Simulation summary

Compound & Symmetry & Case & Theory & Remark & Static dielectric constant ε_0 & observed \\
\hline
ordered Cd0.4Zn0.6Te & I-4m2 & - & DFT-PBEsol & doubtful & 11.8 & - \\
Sc2ZnGeO6 & R3 & +3.6% shear strain between [11-20] and [1-100] & DFT-r2SCAN & - & 18.1 & - \\
Ca2O4Sn & Pbam & - & r²SCAN+D3(BJ)-ATM & - & 11.4 & - \\
O2Ti-II & Pbcn & uniaxial [010] strain of +1.2% & DFT-PBEsol & - & 66.8 & unstrained O2Ti (phase not stated): static permittivity = 85 (at 10 GHz) \\
HISSr & P63mc & - & DFT-PBEsol & - & 7.2 & - \\
Al2TaNbO8 & Imm2 & - & DFT-PBEsol & - & 48.5 & - \\
GaLuNb2O8 & Cm & - & DFT-r2SCAN & - & 19.4 & - \\
Cl6CsInKY & R3 & - & DFT-PBEsol & - & 11.5 & - \\
rhombohedral Ba2BiO6Ta & - & pressure: 20 GPa & DFT-PBEsol & doubtful: two programs disagree under PBEsol & 39.4 & - \\
Al2GaN4Y & Pmm2 & +3.6% strain along [010], no Poisson relaxation & DFT-PBEsol & - & 11.8 & - \\
Cu4Te4Ti & I-42m & uniaxial [110] strain of +0.75% & DFT-r2SCAN & - & 12.6 & - \\
I6K2RbY & R3 & - & DFT-PBEsol & - & 6.1 & - \\